{"compound": "Ca2Ir2Pb", "space_group": "Immm", "method": "PET-OMAD-S (machine-learned potential)", "cell volume per atom [A^3/atom]": 22.4}
{"compound": "Co3AsO8", "space_group": "R-3m", "system": "at 20 GPa", "method": "r²SCAN", "reflectance R at λ = 589 nm [%]": 23.79, "n at 589 nm": 2.896, "k at 589 nm": 0.147, "n at 193 nm": 1.516, "k at 193 nm": 1.930}
{"compound": "Fr₃KBr₄", "space_group": "Cmmm", "system": "ε = +3% along [010], all other strain components zero", "method": "GGA-PBEsol", "calculated band gap [eV]": 3.67}
{"compound": "Pt5NiZn4", "space_group": "P4/mmm", "method": "GGA-PBEsol", "calculated density [g/cc]": 15.63, "mean nearest-neighbour distance [angstrom]": 2.637, "unit-cell parameter a [angstrom]": 2.802, "c-axis lattice parameter [angstrom]": 17.52, "avg. NN distance at the Zn site (12 neighbors) [angstrom]": 2.706}
{"compound": "RbCrTeO₆", "space_group": "P312", "system": "at p = 15 GPa", "method": "GGA-PBEsol", "magnetic moment per atom [μB/atom]": 0.11}
{"compound": "Ga₅AlP₂Sb₄", "space_group": "C2", "system": "-0.8% isotropic strain within the (001) plane", "method": "mBJ", "calculated band gap [eV]": 1.31}
{"compound": "Co₂In₃", "space_group": "P3̄m1", "method": "GAM", "magnetic moment per atom [μB/atom]": 0.39}
{"compound": "Zr₃Cu", "space_group": "Pm3̄m", "method": "optB88-vdW", "DOS near EF (about ±0.2 eV) [states/eV per atom]": 1.248, "mean carrier speed at the Fermi energy [10⁵ m/s]": 2.940}
{"compound": "Co₂Ga₃", "space_group": "P3̄m1", "system": "uniaxial [0001] strain of +2%", "method": "MS2", "DOS near EF (about ±0.2 eV) [states/eV per atom]": 0.830}
{"compound": "Cu₅WSi₄", "space_group": "P4/mmm", "method": "BLYP", "E_form [eV per atom]": 0.44}
{"compound": "Sc₂C", "space_group": "P3̄m1", "method": "WC", "DOS near EF (about ±0.2 eV) [states/eV per atom]": 0.921, "mean carrier speed at the Fermi energy [10⁵ m/s]": 2.076}
{"compound": "BeGa2Te4", "space_group": "I-4", "system": "+1% biaxial strain in the (001) plane", "method": "HSE06", "cell volume per atom [A^3/atom]": 29.0}
{"compound": "NiPt₃O₈", "space_group": "P3̄m1", "system": "+0.75% isotropic strain within the (0001) plane", "method": "r2SCAN+rVV10", "electron band mass [mₑ]": 1.93}
{"compound": "SrHfS3", "space_group": "R-3", "method": "MACE-MPA-0 (machine-learned potential)", "E_form [eV per atom]": -1.79}
{"compound": "Tl2MnSiTe4", "space_group": "I-42m", "method": "GGA-PBEsol", "mh* (harmonic average over directions) [mₑ]": 0.525, "shear modulus (VRH average) [GPa]": 13.07, "aggregate Young's modulus Y (VRH) [GPa]": 33.86, "frequency of the highest optical mode at Γ in the computed cell [cm^-1]": 333.1, "maximum spin magnetic moment on a single atom [μ_B]": 4.204, "νH": 0.295}
{"compound": "VWB₄", "space_group": "Pmmm", "system": "uniaxial [100] strain of +1%", "method": "r2SCAN+SOC", "DOS near EF (about ±0.2 eV) [states/eV per atom]": 0.418, "E(ε) − E(0) [meV per atom]": 1.423, "uniaxial stress (tension positive) [GPa]": 5.460}
{"compound": "Pd₂NiSi₄", "space_group": "C2/m", "system": "ε = +1.6% along [100], all other strain components zero", "method": "HSE06", "DOS near EF (about ±0.2 eV) [states/eV per atom]": 0.269, "E(ε) − E(0) [meV per atom]": 2.427, "uniaxial stress (tension positive) [GPa]": 3.124}
{"compound": "Zr₆Al₂BC", "space_group": "R3̄m", "method": "GGA-PBEsol", "calculated band gap [eV]": 0.00}
{"compound": "ScCr₂Ge₂", "space_group": "I4/mmm", "system": "-1.5% isotropic strain within the (001) plane", "method": "GGA-PBEsol", "cell volume per atom [A^3/atom]": 15.3}
{"compound": "Pb2HgS2Te", "space_group": "I-4m2", "method": "GGA-PBEsol", "electron band mass [mₑ]": 0.81}
{"compound": "CuMo₈", "space_group": "I4/mmm", "system": "uniaxial [110] strain of +0.5%", "method": "HSE06", "cell volume per atom [A^3/atom]": 15.1}
{"compound": "Nb₄CrMn₃", "space_group": "P4/mmm", "method": "GGA-PBEsol", "DOS near EF (about ±0.2 eV) [states/eV per atom]": 0.685, "spin polarization P close to the Fermi level [%]": -6.74, "maximum spin magnetic moment on a single atom [μ_B]": 0.192}
{"compound": "Ta3Nb4Ir6", "space_group": "R-3m", "method": "PET-OMat-S (machine-learned potential)", "bulk modulus [GPa]": 248}
{"compound": "Pb2TaO4", "space_group": "I4/mmm", "method": "HSE06", "remark": "doubtful: the cell is unstable against strain in DFT", "elastic stiffness coefficient c11 [GPa]": 281.8, "elastic stiffness coefficient c12 [GPa]": 86.80, "elastic stiffness coefficient c13 [GPa]": 86.77, "elastic stiffness coefficient c33 [GPa]": 167.1, "elastic stiffness coefficient c44 [GPa]": -88.33}